crystal, space group, case, method, "closest cobalt–phosphorus distance, charge state +1 [Å]", "off-center distance of the Co dopant, charge state +1 [Å]", "closest cobalt–phosphorus distance, charge state -1 [Å]", "off-center distance of the Co dopant, charge state -1 [Å]"
GaAl3P4, P-43m, "Co on Ga's site, an ordered alloy", r²SCAN, 2.21, 0.05, 2.30, 0.00